Simulation summary

Task: estimate the SCAN+rVV10 result for Ag7Pb [Fm-3m] (remark: doubtful: the k-mesh, or the interpolation on it, may be too coarse).
Answer: density of states N(E) averaged over approximately EF ± 0.2 eV 0.265 states/eV per atom

Task: estimate the WC result for Cr2GaC MAX phase [P6_3/mmc, No. 194] (uniaxial strain ∥ [0001]: +3%).
Answer: density of states N(E) averaged over approximately EF ± 0.2 eV 0.850 states/eV per atom

Q: What does r²SCAN+D3(BJ) give for WTa2S4Se2 [P-6m2, No. 187]?
A: The density of states N(E) averaged over approximately EF ± 0.2 eV is 0.567 states/eV per atom.

Task: estimate the r²SCAN result for Cu2HgSnSTe3 [Cm, No. 8] (uniaxial strain ∥ [010]: +2%).
Answer: density of states N(E) averaged over approximately EF ± 0.2 eV 0.042 states/eV per atom, total energy per atom referenced to zero strain 1.926 meV per atom and stress along the uniaxial loading direction (positive for tension) 1.160 GPa

Q: What does optB88-vdW give for AuAg [P2_1/m, No. 11]?
A: The density of states N(E) averaged over approximately EF ± 0.2 eV is 0.255 states/eV per atom and the mean magnitude of the group velocity on the Fermi surface is 11.86 10⁵ m/s.

Task: estimate the r²SCAN+rVV10 result for Ti5Rh4Al [P4/mmm].
Answer: density of states N(E) averaged over approximately EF ± 0.2 eV 1.087 states/eV per atom

Q: What does TM give for Pt2Al3 [P-3m1]?
A: The density of states N(E) averaged over approximately EF ± 0.2 eV is 0.174 states/eV per atom.

Q: What does GGA-PBEsol give for Sc2AuGe3 [P3m1, No. 156]?
A: The density of states N(E) averaged over approximately EF ± 0.2 eV is 0.500 states/eV per atom.

Task: estimate the mBEEF result for GdPd2In3 [P6/mmm, No. 191].
Answer: density of states N(E) averaged over approximately EF ± 0.2 eV 0.445 states/eV per atom, electron spin polarization in an energy window around EF -14.85 % and maximum spin magnetic moment on a single atom 6.941 μ_B

Q: What does MN12-SX give for Pt4HgCu5 [P4/mmm, No. 123]?
A: The density of states N(E) averaged over approximately EF ± 0.2 eV is 0.334 states/eV per atom.

Q: What does r²SCAN give for AgCu2Cl4 [P-42m, No. 111] (pressure: 2 GPa) (remark: doubtful: the average over energy may be far from the value at the Fermi level itself, and can even change the other way)?
A: The density of states N(E) averaged over approximately EF ± 0.2 eV is 1.017 states/eV per atom.

Q: What does GGA-PBEsol give for RuIrNi3Al5 [P4mm, No. 99] ((001) in-plane biaxial strain of +1%)?
A: The density of states N(E) averaged over approximately EF ± 0.2 eV is 0.435 states/eV per atom and the avg. in-plane stress (+ = tension) is 2.084 GPa.